Relaxed structures from a DFT study of Se on Si's site next to Sn on Si's site in Si (Fd-3m)

They can include metastable forms and reference structures, such as a clean host or a free molecule. Learned potentials proposed many of the starting structures, and made any amorphous part.

A periodic cell (SeSi254Sn, charge +2), relaxed in DD-r2SCAN (8.5% exact exchange):
256
Lattice="-10.8755 10.8755 10.8755 10.8755 -10.8755 10.8755 10.8755 10.8755 -10.8755" pbc="T T T"
Si 9.515 9.516 -9.514
Si 10.873 8.156 -8.158
Si 8.156 10.875 -8.157
Si 9.512 6.797 -6.797
Si 12.233 9.515 -6.8
Si 6.8 14.944 -6.794
Si 8.144 8.156 -5.45
Si 13.591 8.154 -5.444
Si 5.438 10.874 -5.436
Si 10.873 10.873 -5.443
Si 8.16 13.588 -5.434
Si 5.447 16.278 -5.403
Si 4.089 4.096 -4.06
Si 9.517 4.079 -4.078
Si 6.796 6.801 -4.078
Si 12.232 6.793 -4.088
Si 4.078 9.518 -4.077
Si 9.497 9.518 -4.099
Si 6.797 12.234 -4.075
Si 4.076 14.933 -4.06
Si 10.841 8.147 -2.754
Si 5.435 2.719 -2.71
Si 16.31 2.719 -2.717
Si 2.713 5.446 -2.71
Si 8.149 5.433 -2.723
Si 13.585 5.412 -2.745
Si 5.434 8.157 -2.72
Si 2.719 10.875 -2.718
Si 8.155 10.869 -2.719
Si 5.438 13.582 -2.706
Si 2.724 16.313 -2.717
Si 9.512 1.359 -1.36
Si 20.389 1.358 -1.354
Si 1.36 4.081 -1.354
Si 6.796 4.079 -1.356
Si 12.232 4.068 -1.363
Si 4.079 6.801 -1.356
Si 9.507 6.792 -1.364
Si 14.957 6.76 -1.397
Si 1.361 9.516 -1.36
Si 6.791 9.517 -1.36
Si 12.196 9.517 -1.419
Si 4.075 12.229 -1.354
Si 1.359 14.957 -1.36
Si 6.793 14.954 -1.358
Si 4.077 17.672 -1.354
Si 4.079 1.362 -1.349
Si 1.356 20.39 -1.349
Si 13.443 8.033 -0.124
Si -0.002 0.001 0.005
Si 5.436 -0.004 0.005
Si 10.873 -0.001 -0.001
Si 16.313 0.001 0
Si 2.717 2.721 0.005
Si 8.144 2.706 -0.001
Si 13.591 2.712 -0.003
Si -0.001 5.439 0.003
Si 5.434 5.436 0
Si 10.841 5.402 -0.009
Si 16.308 5.43 0.004
Si 8.145 8.148 -0.008
Si 2.717 8.157 0
Si 10.854 10.844 -0.015
Si 0.006 10.878 -0.003
Si 5.433 10.872 0.002
Si 2.719 13.596 -0.001
Si 8.148 13.595 0.003
Si 0.012 16.326 -0.001
Si 4.079 -1.361 1.362
Si 9.515 -1.357 1.36
Si 14.954 -1.357 1.359
Si 1.364 1.355 1.361
Si 6.791 1.354 1.363
Si 12.233 1.357 1.359
Si 17.673 1.357 1.359
Si -1.345 4.064 1.358
Si 4.078 4.079 1.362
Si 9.497 4.057 1.361
Si 14.955 4.064 1.358
Si 12.196 6.737 1.361
Si 1.361 6.796 1.359
Si 6.791 6.796 1.361
Si -1.345 9.514 1.358
Si 4.075 9.515 1.359
Si 9.487 9.516 1.36
Si 1.362 12.236 1.359
Si 6.786 12.238 1.358
Si -1.339 14.972 1.361
Si 4.076 14.955 1.36
Si 1.364 17.678 1.363
Si 5.437 -2.719 2.72
Si 10.873 -2.714 2.72
Si 16.311 -2.714 2.715
Si 2.721 -0.003 2.72
Si 8.156 -0.001 2.719
Si 13.596 0 2.717
Si 0.007 2.711 2.721
Si 5.438 2.721 2.718
Si 10.873 2.713 2.717
Si 16.316 2.712 2.722
Si -2.693 5.412 2.728
Si 2.719 5.438 2.719
Si 8.155 5.438 2.713
Si 13.596 5.416 2.717
Si 10.854 8.141 2.687
Si 0.006 8.153 2.722
Si 5.433 8.158 2.715
Si -2.698 10.874 2.717
Si 2.718 10.873 2.717
Si 8.137 10.877 2.721
Si 0.005 13.596 2.717
Si 5.432 13.596 2.72
Si 2.719 16.313 2.719
Si 9.513 -4.073 4.077
Si 14.955 -4.068 4.081
Si 6.798 -1.36 4.076
Si 12.239 -1.358 4.074
Si 17.667 -1.357 4.073
Si -1.359 1.358 4.076
Si 4.079 1.361 4.076
Si 9.516 1.357 4.077
Si 14.954 1.357 4.08
Si 1.36 4.078 4.076
Si 6.797 4.082 4.078
Si 12.232 4.068 4.081
Si 14.952 6.737 4.117
Si -1.35 6.793 4.081
Si 4.075 6.803 4.073
Si 9.509 6.793 4.091
Si -4.019 9.517 4.117
Si 1.362 9.515 4.08
Si 6.786 9.515 4.081
Si -1.35 12.237 4.081
Si 4.076 12.23 4.074
Si 9.489 12.237 4.08
Si -4.075 14.96 4.091
Si 1.361 14.953 4.077
Si 6.791 14.956 4.077
Si 12.127 9.437 4.186
Si 5.434 -5.436 5.438
Si 10.866 -5.426 5.447
Si 16.31 -5.43 5.438
Si 8.155 -2.716 5.438
Si 13.593 -2.714 5.44
Si 5.44 0.003 5.431
Si 10.883 0.001 5.43
Si 2.721 2.721 5.432
Si 8.16 2.722 5.431
Si 13.596 2.713 5.44
Si 0.006 5.434 5.441
Si 10.877 5.432 5.436
Si 5.438 5.45 5.425
Si 2.719 8.155 5.44
Si 8.148 8.159 5.438
Si 0.005 10.873 5.44
Si 5.432 10.877 5.44
Si -2.714 13.593 5.436
Si 2.717 13.586 5.43
Si 8.145 13.603 5.447
Si -0.004 16.309 5.431
Si -2.684 8.147 5.472
Si -5.423 10.844 5.459
Si 10.837 10.907 5.476
Si 9.512 -6.794 6.801
Si 6.797 -4.079 6.796
Si 12.235 -4.073 6.8
Si 4.08 -1.362 6.783
Si 9.53 -1.361 6.783
Si 1.357 1.362 6.787
Si 6.8 1.362 6.787
Si 12.236 1.357 6.797
Si -1.361 4.079 6.796
Si 4.076 4.097 6.776
Si 9.515 4.077 6.798
Si -4.074 6.792 6.806
Si 1.359 6.797 6.801
Si 6.793 6.798 6.798
Si 12.222 6.793 6.804
Si -6.798 9.516 6.826
Si -1.339 9.518 6.816
Si 4.076 9.516 6.798
Si 9.498 9.505 6.815
Si -4.075 12.247 6.804
Si 1.361 12.233 6.797
Si 6.791 12.234 6.8
Si 4.08 14.939 6.783
Si 5.433 -2.715 8.15
Si 2.72 -0.002 8.136
Si 8.182 0.009 8.131
Si 5.447 2.753 8.121
Si 10.866 -8.148 8.168
Si 8.152 -5.434 8.161
Si 10.875 -2.716 8.158
Si 0.001 2.717 8.152
Si 10.882 2.722 8.153
Si -2.715 5.433 8.164
Si 2.724 5.439 8.157
Si 8.161 5.445 8.152
Si -5.43 8.148 8.168
Si 0.012 8.156 8.169
Si 5.437 8.16 8.156
Si 10.875 8.159 8.165
Si -8.159 10.877 8.176
Si -2.719 10.869 8.158
Si 2.719 10.875 8.157
Si 8.148 10.881 8.165
Si -0.004 13.588 8.153
Si 6.797 -6.799 9.516
Si 9.517 -4.079 9.516
Si 6.834 -1.363 9.479
Si -1.366 1.372 9.512
Si 4.077 1.398 9.456
Si 9.526 1.362 9.513
Si 1.346 4.084 9.512
Si 6.802 4.086 9.511
Si -1.36 6.801 9.517
Si 4.077 6.802 9.515
Si 9.515 6.798 9.52
Si -4.078 9.517 9.522
Si 1.364 9.519 9.522
Si 6.793 9.514 9.52
Si 4.078 12.232 9.515
Si 5.561 0.151 10.752
Si 8.155 -8.157 10.879
Si 8.163 -2.715 10.88
Si 2.75 2.74 10.861
Si 8.192 2.753 10.866
Si -5.439 5.436 10.879
Si -0.001 5.446 10.878
Si 5.446 5.449 10.867
Si -8.154 8.158 10.88
Si -2.718 8.157 10.879
Si 2.722 8.161 10.877
Si 8.157 8.16 10.876
Sn 4.203 -1.485 12.109
Si 6.834 -4.116 12.232
Si 6.857 1.398 12.236
Si 1.251 1.467 12.156
Si -1.378 4.096 12.224
Si 4.078 4.107 12.235
Si -4.082 6.801 12.234
Si 1.356 6.807 12.234
Si 6.798 6.802 12.236
Si 5.452 2.74 13.563
Si -0.038 2.757 13.626
Si -2.728 5.446 13.6
Si 8.156 5.439 13.589
Si 2.717 5.457 13.596
Si 5.561 -2.843 13.745
Se 2.627 0.092 13.686
Si 1.357 4.104 14.956
Si -6.797 6.796 14.952
Si 4.157 1.467 15.062
Si 2.75 -2.734 16.335
Si 2.687 2.757 16.352
Si 1.357 1.361 17.699

A periodic cell (SeSi254Sn, charge +1, net moment 1 μB), relaxed in DD-r2SCAN (8.5% exact exchange):
256
Lattice="-10.8755 10.8755 10.8755 10.8755 -10.8755 10.8755 10.8755 10.8755 -10.8755" pbc="T T T"
Si 9.489 12.258 -6.819
Se 12.128 9.41 -6.691
Si 8.144 8.156 -5.437
Si 8.144 13.603 -5.432
Si 13.711 8.034 -5.314
Si 10.752 10.992 -5.314
Si 4.076 4.077 -4.077
Si 9.511 4.073 -4.074
Si 6.791 6.793 -4.074
Si 4.075 9.514 -4.077
Si 6.792 12.232 -4.079
Si 12.219 6.764 -4.045
Si 9.483 9.501 -4.045
Si 5.436 2.717 -2.717
Si 10.875 2.716 -2.717
Si 8.154 5.436 -2.717
Si 13.6 5.421 -2.701
Si 5.434 8.156 -2.717
Si 10.874 8.156 -2.706
Si 2.718 10.875 -2.719
Si 8.139 10.881 -2.701
Si 5.435 13.592 -2.72
Si 9.514 1.358 -1.358
Si 14.95 1.36 -1.36
Si 6.794 4.075 -1.356
Si 17.665 4.083 -1.364
Si 4.076 6.796 -1.358
Si 9.511 6.793 -1.354
Si 14.951 6.798 -1.354
Si 1.36 9.516 -1.359
Si 4.078 12.232 -1.36
Si 9.516 12.232 -1.354
Si 6.801 14.947 -1.364
Si 4.086 17.639 -1.393
Si 12.231 4.068 -1.349
Si 6.786 9.512 -1.349
Si 2.718 18.99 -0.054
Si 10.876 0.001 -0.001
Si 16.308 0 -0.002
Si 2.715 2.749 -0.03
Si 8.154 2.717 0.002
Si 13.594 2.714 0.005
Si 19.023 2.724 -0.005
Si 5.436 5.436 0.002
Si 10.875 5.436 0.003
Si 2.719 8.158 0
Si 8.154 8.156 0.003
Si 0.006 10.874 0.007
Si 5.432 10.875 0.005
Si 2.718 13.589 -0.002
Si 5.442 16.305 -0.005
Si 1.212 1.473 1.246
Si 20.364 -1.337 1.337
Si 1.381 17.646 1.337
Si 14.951 -1.356 1.362
Si 6.798 1.353 1.366
Si 12.233 1.357 1.362
Si 17.662 1.366 1.353
Si 4.072 4.08 1.366
Si 9.514 4.077 1.361
Si 14.95 4.08 1.359
Si 1.356 6.802 1.357
Si 6.795 6.796 1.361
Si 12.233 6.796 1.362
Si -1.358 9.517 1.362
Si 4.076 9.515 1.362
Si 9.515 9.514 1.362
Si 1.363 12.233 1.362
Si 6.798 12.232 1.36
Si -1.36 14.949 1.362
Si 4.084 14.944 1.353
Sn 2.819 0.1 2.619
Si -0.124 18.909 2.602
Si 10.877 -2.719 2.72
Si 16.307 -2.72 2.719
Si 8.166 0.001 2.719
Si 13.592 0 2.719
Si 19.012 0.003 2.716
Si 5.468 2.749 2.723
Si 10.876 2.72 2.719
Si 16.308 2.721 2.719
Si -0.043 2.773 2.72
Si 2.719 5.448 2.719
Si 13.593 5.438 2.72
Si 8.169 5.451 2.718
Si 0 8.159 2.72
Si 5.438 8.158 2.719
Si 10.879 8.161 2.72
Si -2.719 10.875 2.72
Si 2.718 10.874 2.719
Si 8.156 10.875 2.72
Si -0.002 13.589 2.719
Si 5.439 13.589 2.719
Si 2.721 16.294 2.716
Si 14.951 -4.079 4.08
Si 6.811 -1.359 4.078
Si 12.234 -1.358 4.077
Si 17.662 -1.36 4.079
Si 9.52 1.362 4.081
Si 14.951 1.357 4.075
Si 1.36 4.093 4.078
Si 6.82 4.102 4.086
Si 12.235 4.078 4.078
Si 17.663 4.085 4.075
Si -1.362 6.801 4.077
Si 4.08 6.802 4.081
Si 9.523 6.805 4.08
Si -4.079 9.517 4.078
Si 1.36 9.516 4.077
Si 6.796 9.516 4.078
Si -1.361 12.233 4.08
Si 4.075 12.233 4.075
Si 1.358 14.944 4.079
Si 6.803 14.945 4.075
Si -1.393 17.64 4.094
Si 4.1 17.646 4.057
Si 4.191 1.473 4.225
Si 10.877 -5.437 5.436
Si 16.31 -5.44 5.438
Si 8.162 -2.721 5.44
Si 13.593 -2.715 5.434
Si 10.877 -0.001 5.438
Si 16.307 0 5.439
Si 8.165 2.723 5.442
Si 13.592 2.712 5.431
Si -0.003 5.444 5.44
Si 5.441 5.447 5.442
Si 10.876 5.439 5.436
Si 16.308 5.44 5.436
Si -2.719 8.158 5.436
Si 2.717 8.159 5.438
Si 8.157 8.158 5.436
Si -5.438 10.876 5.437
Si 0.003 10.875 5.434
Si 5.431 10.874 5.431
Si -2.722 13.591 5.438
Si 2.718 13.589 5.439
Si 8.158 13.59 5.436
Si -0.001 16.301 5.438
Si 5.446 16.301 5.444
Si 5.491 -0.001 5.48
Si 2.718 2.773 5.481
Si 6.797 -4.077 6.796
Si 12.233 -4.071 6.79
Si 9.519 -1.358 6.799
Si 4.1 -1.337 6.824
Si 1.381 1.382 6.824
Si 6.831 1.367 6.831
Si 12.236 1.357 6.796
Si -1.359 4.079 6.796
Si 4.086 4.112 6.831
Si 9.521 4.082 6.8
Si 14.954 4.066 6.785
Si -4.076 6.794 6.792
Si 1.36 6.801 6.799
Si 6.8 6.803 6.8
Si 12.236 6.796 6.794
Si -1.353 9.515 6.79
Si 4.075 9.517 6.796
Si 9.514 9.518 6.794
Si -4.08 12.233 6.799
Si 1.357 12.233 6.798
Si 6.784 12.236 6.785
Si 4.075 14.949 6.797
Si 13.595 -5.425 8.144
Si 13.592 5.418 8.136
Si -5.435 8.153 8.148
Si -2.706 10.876 8.144
Si 8.136 10.874 8.136
Si 8.156 -5.437 8.156
Si 5.446 -2.725 8.169
Si 10.877 -2.717 8.156
Si 2.721 0.003 8.176
Si 8.177 -0.002 8.177
Si -0.006 2.728 8.169
Si 5.442 2.724 8.166
Si 10.876 2.714 8.155
Si -2.719 5.438 8.156
Si 8.157 5.439 8.157
Si 2.717 5.458 8.177
Si 0.001 8.158 8.156
Si 5.432 8.158 8.155
Si 10.872 8.154 8.15
Si 2.717 10.875 8.157
Si 5.435 13.592 8.156
Si 12.227 -6.774 9.493
Si 9.513 -4.072 9.513
Si 1.358 -1.36 9.526
Si 6.803 -1.356 9.525
Si 4.084 1.366 9.526
Si 9.528 1.36 9.528
Si 1.363 4.085 9.525
Si 6.801 4.083 9.523
Si 12.238 4.07 9.51
Si -1.354 6.794 9.513
Si 4.079 6.81 9.528
Si 9.517 6.799 9.516
Si -4.055 9.509 9.493
Si 1.359 9.517 9.517
Si 6.788 9.52 9.51
Si -6.804 12.229 9.515
Si 9.482 12.243 9.482
Si -5.408 10.872 10.845
Si 10.832 10.875 10.822
Si 5.435 -5.436 10.878
Si 10.871 -5.429 10.872
Si 2.718 -2.72 10.882
Si 8.158 -2.717 10.88
Si -0.002 0 10.882
Si 5.439 0 10.881
Si -2.718 2.717 10.878
Si 2.718 2.721 10.881
Si 8.157 2.717 10.878
Si 0.001 5.44 10.88
Si 5.435 5.439 10.878
Si 10.869 5.425 10.867
Si -2.711 8.153 10.872
Si 2.716 8.163 10.882
Si 8.144 8.151 10.867
Si -6.684 9.37 12.122
Si 9.482 -6.763 12.227
Si 6.784 -4.066 12.234
Si 4.075 -1.356 12.237
Si 1.363 1.357 12.237
Si 6.798 1.36 12.238
Si -1.347 4.066 12.234
Si 4.078 4.08 12.238
Si -4.045 6.764 12.227
Si 1.36 6.799 12.238
Si 6.792 6.798 12.238
Si -1.355 9.514 12.233
Si 8.136 -5.417 13.596
Si 5.431 -2.712 13.597
Si 2.718 0 13.597
Si 0.006 2.712 13.597
Si 5.432 2.714 13.595
Si -2.699 5.418 13.596
Si 2.718 5.438 13.596
Si 8.139 5.421 13.589
Si -5.384 8.114 13.595
Si 4.075 -4.077 14.953
Si 1.36 -1.358 14.954
Si -1.358 1.357 14.953
Si 4.076 1.357 14.955
Si 1.36 4.078 14.954
Si 6.786 4.068 14.958
Si -1.356 6.796 14.952
Si 2.717 -2.719 16.312
Si 0 -0.001 16.312
Si 2.719 2.72 16.313
Si 4.08 -1.362 17.668
Si 1.356 1.362 17.668
Si -1.363 4.082 17.667
Si 2.719 0.001 19.022
Si -0.004 2.723 19.024
Si 1.36 -1.359 20.377

A periodic cell (SeSi254Sn), relaxed in DD-r2SCAN (8.5% exact exchange):
256
Lattice="-10.8755 10.8755 10.8755 10.8755 -10.8755 10.8755 10.8755 10.8755 -10.8755" pbc="T T T"
Si 9.488 12.258 -6.812
Se 12.122 9.403 -6.684
Si 5.435 5.435 -5.436
Si 10.873 5.435 -5.435
Si 8.153 8.154 -5.435
Si 8.143 13.603 -5.437
Si 4.076 4.077 -4.076
Si 9.513 4.076 -4.076
Si 6.794 6.795 -4.076
Si 4.077 9.514 -4.078
Si 6.796 12.231 -4.08
Si 12.227 6.767 -4.048
Si 9.486 9.508 -4.048
Si 5.434 2.715 -2.714
Si 10.873 2.717 -2.716
Si 8.155 5.437 -2.718
Si 13.595 5.423 -2.704
Si 5.435 8.155 -2.716
Si 10.873 8.154 -2.716
Si 2.719 10.874 -2.72
Si 8.141 10.877 -2.704
Si 5.437 13.59 -2.722
Si 9.514 1.358 -1.358
Si 14.95 1.36 -1.361
Si 6.794 4.075 -1.356
Si 17.664 4.083 -1.364
Si 4.076 6.795 -1.358
Si 9.513 6.795 -1.357
Si 14.95 6.799 -1.358
Si 1.36 9.516 -1.359
Si 4.078 12.232 -1.361
Si 9.517 12.231 -1.358
Si 6.802 14.946 -1.364
Si 4.084 17.64 -1.391
Si 12.231 4.067 -1.348
Si 6.785 9.513 -1.348
Si 10.875 0 0
Si 16.307 0.001 -0.003
Si 2.71 2.745 -0.026
Si 8.151 2.715 0.004
Si 13.592 2.713 0.006
Si 19.022 2.723 -0.004
Si 5.433 5.433 0.004
Si 10.873 5.435 0.002
Si 2.718 8.156 0
Si 8.154 8.155 0.002
Si 0.007 10.875 0.008
Si 5.431 10.874 0.006
Si 2.72 13.589 -0.003
Si 5.442 16.304 -0.004
Si 2.719 18.986 -0.048
Si 1.215 1.468 1.251
Si 1.374 17.645 1.336
Si 14.953 -1.355 1.363
Si 6.794 1.352 1.367
Si 12.233 1.356 1.363
Si 17.663 1.365 1.354
Si 4.07 4.075 1.367
Si 9.514 4.077 1.361
Si 14.95 4.08 1.359
Si 1.356 6.8 1.358
Si 6.795 6.795 1.361
Si 12.232 6.797 1.36
Si -1.357 9.518 1.364
Si 4.074 9.515 1.363
Si 9.516 9.514 1.36
Si 1.363 12.235 1.363
Si 6.798 12.232 1.359
Si 4.083 14.945 1.354
Si -1.358 14.953 1.363
Sn 2.813 0.095 2.624
Si -0.135 18.898 2.583
Si 10.876 -2.718 2.721
Si 16.311 -2.718 2.72
Si 8.163 -0.001 2.72
Si 13.592 -0.001 2.72
Si 19.02 0.006 2.713
Si 5.463 2.745 2.728
Si 10.875 2.719 2.719
Si 16.307 2.722 2.718
Si -0.046 2.767 2.719
Si 2.717 5.444 2.72
Si 13.592 5.439 2.718
Si 8.169 5.451 2.72
Si 0 8.158 2.721
Si 5.437 8.156 2.719
Si 10.879 8.16 2.72
Si -2.718 10.876 2.721
Si 2.717 10.874 2.72
Si 8.157 10.874 2.718
Si 0 13.592 2.72
Si 5.44 13.589 2.718
Si 2.724 16.301 2.713
Si 14.953 -4.078 4.081
Si 6.805 -1.359 4.078
Si 12.234 -1.359 4.078
Si 17.67 -1.36 4.079
Si 9.518 1.361 4.081
Si 14.953 1.356 4.075
Si 1.359 4.087 4.078
Si 6.819 4.101 4.085
Si 12.234 4.078 4.078
Si 17.66 4.088 4.076
Si -1.361 6.799 4.077
Si 4.079 6.8 4.081
Si 9.523 6.805 4.08
Si -4.079 9.517 4.079
Si 1.36 9.516 4.078
Si 6.796 9.516 4.078
Si -1.36 12.235 4.081
Si 4.074 12.235 4.075
Si 6.806 14.941 4.076
Si 1.359 14.952 4.079
Si -1.39 17.643 4.086
Si 4.101 17.645 4.063
Si 4.186 1.468 4.222
Si 10.875 -5.437 5.436
Si 8.159 -2.721 5.44
Si 13.593 -2.715 5.434
Si 10.876 -0.002 5.437
Si 16.311 -0.001 5.438
Si 8.164 2.723 5.443
Si 13.593 2.712 5.431
Si -0.003 5.441 5.44
Si 5.441 5.446 5.443
Si 10.877 5.439 5.437
Si 16.305 5.442 5.435
Si -2.718 8.157 5.436
Si 2.716 8.158 5.437
Si 8.157 8.159 5.437
Si -5.438 10.876 5.438
Si 0.003 10.875 5.434
Si 5.43 10.875 5.431
Si -2.722 13.593 5.44
Si 2.717 13.592 5.438
Si 8.16 13.587 5.435
Si 5.446 16.3 5.438
Si 5.485 0 5.484
Si 2.719 2.767 5.484
Si 2.854 -2.854 5.573
Si -0.135 0.136 5.573
Si 9.512 -6.794 6.792
Si 6.792 -4.076 6.795
Si 12.233 -4.071 6.79
Si 9.517 -1.358 6.799
Si 4.101 -1.344 6.825
Si 1.374 1.383 6.825
Si 6.829 1.366 6.83
Si 12.236 1.355 6.794
Si -1.358 4.074 6.795
Si 4.084 4.111 6.83
Si 9.521 4.081 6.801
Si 14.954 4.066 6.785
Si -4.076 6.794 6.792
Si 1.36 6.799 6.799
Si 6.8 6.803 6.801
Si 12.236 6.796 6.796
Si -6.797 9.513 6.795
Si -1.352 9.515 6.79
Si 4.073 9.518 6.794
Si 9.514 9.518 6.796
Si -4.08 12.234 6.799
Si 1.356 12.235 6.797
Si 6.784 12.236 6.785
Si 4.074 14.953 6.796
Si 13.593 -5.425 8.144
Si 13.593 5.416 8.137
Si -5.434 8.151 8.149
Si -2.707 10.875 8.144
Si 8.135 10.874 8.137
Si 8.153 -5.435 8.154
Si 5.446 -2.719 8.17
Si 10.875 -2.717 8.156
Si 2.724 0.006 8.169
Si 8.176 -0.001 8.178
Si -0.001 2.727 8.17
Si 5.442 2.723 8.166
Si 10.878 2.711 8.153
Si -2.717 5.435 8.154
Si 8.159 5.441 8.16
Si 2.717 5.458 8.178
Si 0.001 8.157 8.156
Si 5.43 8.16 8.153
Si 10.873 8.154 8.154
Si 2.716 10.877 8.156
Si 5.433 13.595 8.153
Si 12.228 -6.774 9.494
Si 9.512 -4.073 9.513
Si 1.359 -1.36 9.518
Si 6.806 -1.357 9.529
Si 4.083 1.365 9.526
Si 9.528 1.36 9.528
Si 1.361 4.088 9.529
Si 6.802 4.083 9.524
Si 12.237 4.066 9.507
Si -1.355 6.794 9.513
Si 4.079 6.809 9.528
Si 9.518 6.799 9.521
Si -4.056 9.509 9.494
Si 1.359 9.517 9.517
Si 6.784 9.519 9.507
Si -6.805 12.228 9.519
Si 9.483 12.241 9.484
Si -5.412 10.867 10.85
Si 10.829 10.876 10.828
Si 5.433 -5.434 10.876
Si 10.87 -5.43 10.872
Si 2.717 -2.718 10.878
Si 8.16 -2.716 10.883
Si 0 -0.001 10.878
Si 5.44 0.001 10.881
Si -2.716 2.714 10.876
Si 2.72 2.722 10.881
Si 8.16 2.719 10.88
Si 0.002 5.442 10.883
Si 5.437 5.441 10.88
Si 10.875 5.425 10.867
Si -2.712 8.151 10.872
Si 2.717 8.164 10.883
Si 8.143 8.157 10.867
Si -6.689 9.373 12.127
Si 9.483 -6.765 12.229
Si 6.784 -4.066 12.234
Si 4.074 -1.355 12.236
Si 1.363 1.356 12.236
Si 6.798 1.36 12.238
Si -1.348 4.066 12.234
Si 4.078 4.08 12.238
Si -4.047 6.764 12.229
Si 1.36 6.801 12.24
Si 6.796 6.799 12.239
Si -1.357 9.513 12.234
Si 9.488 9.531 12.212
Si 8.135 -5.418 13.596
Si 5.43 -2.712 13.595
Si 2.717 -0.001 13.596
Si 0.007 2.712 13.595
Si 5.431 2.713 13.596
Si -2.7 5.416 13.596
Si 2.719 5.439 13.597
Si 8.141 5.423 13.593
Si -5.39 8.111 13.594
Si 4.073 -4.075 14.953
Si 1.36 -1.359 14.954
Si -1.357 1.355 14.953
Si 4.074 1.356 14.956
Si 1.36 4.078 14.954
Si 6.785 4.067 14.957
Si -1.358 6.796 14.953
Si 2.716 -2.718 16.312
Si 0 -0.002 16.312
Si 2.718 2.719 16.314
Si 1.356 1.361 17.67
Si 2.717 -0.001 19.026
Si -0.006 2.723 19.025
Si 1.359 -1.359 20.384
